Simulation summary

[LAK on r2SCAN geometries] low-density amorphous structure of InGaZnO4 at 5.53 grams per cubic centimetre, Zn atom (bonded to 4 O; 2.87 Å from the defect) at interstitial H (charge +1; as a hydroxyl; nearest metals Ga at 2.4 Å, In at 2.7 Å, Ga at 2.8 Å, Zn at 2.9 Å and In at 3.5 Å) (remark: such values missed their lab check; a learned potential made the glass): zinc-67 quadrupolar coupling C_Q = 26.8 MHz
[r2SCAN] amorphous 1:3:6 indium-gallium-zinc oxide, Zn atom (neighbours O at 1.93, 1.97 and 2.00 Å; H at 1.67 Å; nearest metal Zn at 2.80 Å; 1.67 Å from the defect) at interstitial H (charge -1; as H on metal; nearest metals Zn at 1.7 Å, In at 1.9 Å, Zn at 2.8 Å, Zn at 2.9 Å and Zn at 3.2 Å) (remark: such values missed their lab check; a learned potential made the glass; usually not the lowest form at this charge; the sign means little, as η is near 1): zinc-67 quadrupolar coupling C_Q = 12.5 MHz, EFG asymmetry parameter η = 1